1. rhombohedral Ag₄SnP₁₀ [R3m], valence-band holes: HSE06 + SOC Seebeck coefficient S at T = 600 K and doping concentration 1e+18 cm⁻³ -22 μV K⁻¹, Seebeck coefficient S at T = 600 K and doping concentration 1e+19 cm⁻³ 58 μV K⁻¹, Seebeck coefficient S at T = 600 K and doping concentration 1e+20 cm⁻³ 104 μV K⁻¹
2. In2Ga3As3S3 [Pmm2], holes: r²SCAN + SOC Seebeck coefficient S at T = 600 K and doping concentration 1e+18 cm⁻³ 661 μV K⁻¹, Seebeck coefficient S at T = 600 K and doping concentration 1e+19 cm⁻³ 463 μV K⁻¹, Seebeck coefficient S at T = 600 K and doping concentration 1e+20 cm⁻³ 269 μV K⁻¹, Seebeck coefficient S at T = 600 K and doping concentration 1e+21 cm⁻³ 88 μV K⁻¹
3. triclinic C₈H₅N₄NaO₄ [P1̄], valence-band holes: HSE06 + SOC (remark: The holes are so heavy that they may hop rather than move in bands, which the calculation assumes) Seebeck coefficient S at room temperature and doping concentration 1e+18 cm⁻³ 774 μV K⁻¹, Seebeck coefficient S at room temperature and doping concentration 1e+19 cm⁻³ 576 μV K⁻¹, Seebeck coefficient S at room temperature and doping concentration 1e+20 cm⁻³ 377 μV K⁻¹, Seebeck coefficient S at room temperature and doping concentration 1e+21 cm⁻³ 178 μV K⁻¹
4. LiAuF6 [R-3], at 300 K: r2SCAN median heat-carrier MFP 8.4 nm, median phonon group velocity (heat-carrying modes) 1.6 km s⁻¹, median phonon scattering time for heat-carrying modes 5.1 ps